Simulation summary

| Compound | Space group | System | Theory | Result |
|---|---|---|---|---|
| rhombohedral KNbO3 | R3m | - | PBE | unit-cell edge length a 5.735 angstrom; lattice parameter c 7.059 angstrom |
| Ca2N | R-3m | C substituting for N, 14.3% C | r2SCAN | unit-cell edge length a 3.642 angstrom; lattice parameter c 19.48 angstrom; doped-site bond distance d_avg, averaged over the 6 nearest neighbours 2.483 angstrom; atomic volume change ΔΩ/Ω_0 3.103 % |
| cubic strontium chloride | - | calcium-for-strontium substitution (Ca_Sr), 1 in 16 | r2SCAN | unit-cell edge length a 6.977 angstrom; doped-site bond distance d_avg, averaged over the 8 nearest neighbours 2.950 angstrom; atomic volume change ΔΩ/Ω_0 -0.731 % |
| cubic cobalt diselenide | Pa-3 | chlorine-for-selenium substitution (Cl_Se), 6.25% Cl | PBE | unit-cell edge length a 5.850 angstrom; doped-site bond distance d_avg, averaged over the 4 nearest neighbours 2.550 angstrom; atomic volume change ΔΩ/Ω_0 0.154 % |